Q: What does HSE06 give for Sc_Zn in zinc-blende ZnTe (remark: this method missed its lab check on levels)?
A: The emission bandwidth at 300 K for hole capture by a center of charge 0 is 0.22 eV.

Task: estimate the DD-RSH-CAM result for Cr_Si in orthorhombic silicon carbodiimide nitride (Si2CN4) (space group Aea2, No. 41) (remark: this method missed its lab check on levels).
Answer: 300 K emission peak width (FWHM) for capture of a CBM electron by the 0 charge state 0.91 eV

Task: estimate the HSE06 result for Re_Nb in B-niobium pentoxide (space group C2/c, No. 15).
Answer: emission bandwidth at 300 K for hole capture by a center of charge +1 0.75 eV

Task: estimate the HSE06 result for Rh_Ga in α-gallium oxide (space group R-3c, No. 167).
Answer: 300 K emission peak width (FWHM) for capture of a CBM electron by the +1 charge state 0.62 eV

Task: estimate the HSE06 result for Mo_i in zinc-blende ZnS (remark: a lower state may be missing; this method missed its lab check on levels).
Answer: emission bandwidth at 300 K for hole capture by a center of charge +1 0.33 eV

Q: What does HSE06 give for Ti_i in cubic ordered In0.25Al0.75P (space group P-43m, No. 215) (an ordered alloy) (remark: a lower state may be missing; this method missed its lab check on levels)?
A: The 300 K emission peak width (FWHM) for capture of a CBM electron by the +2 charge state is 0.23 eV.

Q: What does DD-RSH-CAM give for Li on Ga's site in Ga3AlP4 (space group P-43m) (an ordered alloy) (remark: may be too deep)?
A: The 300 K emission peak width (FWHM) for capture of a CBM electron by the -1 charge state is 0.35 eV.

Q: What does DD-RSH-CAM give for Pb_Al in luzonite Ga0.75Al0.25As (an ordered alloy) (remark: a charge may not be stable; this method missed its lab check on levels)?
A: The emission bandwidth at 300 K for hole capture by a center of charge 0 is 0.23 eV.

Task: estimate the HSE06 result for Cu_Zn in orthorhombic ordered Mg0.5Zn0.5O (space group Pmc21, No. 26) (an ordered alloy) (remark: this method missed its lab check on levels).
Answer: 300 K emission peak width (FWHM) for capture of a CBM electron by the +1 charge state 0.64 eV

Task: estimate the HSE06 result for Mo_Li in ferroelectric lithium tantalate (space group R3c, No. 161).
Answer: emission bandwidth at 300 K for hole capture by a center of charge +3 0.75 eV

Q: What does HSE06 give for Ir on Ba's site in tetragonal BaTiO3 (space group P4mm) (remark: the perfect host is probably unstable at 0 K; a charge may not be stable)?
A: The 300 K emission peak width (FWHM) for capture of a CBM electron by the +2 charge state is 0.65 eV.

Task: estimate the HSE06 result for Pt_i in magnesium aluminate spinel (space group Fd-3m, No. 227) (remark: a lower state may be missing; this method missed its lab check on levels).
Answer: 300 K emission peak width (FWHM) for capture of a CBM electron by the +1 charge state 0.75 eV